CaIr2In7 in I4/mmm / HSE12s / near-Fermi-level density of states (DOS, window half-width ≈ 0.2 eV) 0.471 states/eV per atom
SnZn4Se5 in I-4m2 / HSE06 / density 5.030 g/cm³ / average nearest-neighbor distance ⟨dNN⟩ 2.520 Å / a-axis lattice constant 4.092 Å / cell parameter along the c axis 30.57 Å / average Sn-site bond length (4 nearest neighbors) 2.891 Å
Sr4Li3AgTe4F4 in I-42m / TASK / electron effective mass m* 0.42 m_e
copper indium diselenide (CuInSe2) in R-3m, (0001) biaxial strain, ε = -1.5% / PBEsol / near-Fermi-level density of states (DOS, window half-width ≈ 0.2 eV) 0.496 states/eV per atom / average vF 5.072 10⁵ m/s / total energy per atom referenced to zero strain 3.336 meV per atom / half-trace of the in-plane stress tensor (compression negative) -1.915 GPa
C9H5N in P-1, at 0.5 GPa / optB88-vdW / theoretical VBM–CBM gap 2.82 eV
Hf2VS2Se4 in P-3m1, under uniaxial strain of +1.6% in the [0001] direction / HSE06+D3(BJ) / highest spin magnetic moment among all atomic sites 1.316 μB / total energy per atom referenced to zero strain 0.874 meV per atom / uniaxial stress σ (positive in tension) 0.797 GPa
CaRh3Sn2 in P6/mmm / PET-MAD-S 1.6 (machine-learned potential) / polycrystalline shear modulus in the Voigt-Reuss-Hill approximation 62.96 GPa / Young's modulus (Voigt–Reuss–Hill average) 159.4 GPa / C11 164.3 GPa / C12 51.75 GPa / C13 93.03 GPa / C33 274.9 GPa
BaRu2Ge2 in Fddd, at 6 GPa / r2SCAN / a-axis lattice constant 6.230 Å / lattice parameter b 10.44 Å / cell parameter along the c axis 12.59 Å / density 7.865 g/cm³ / average nearest-neighbor distance ⟨dNN⟩ 2.564 Å / minimum first-shell distance around Ba 3.358 Å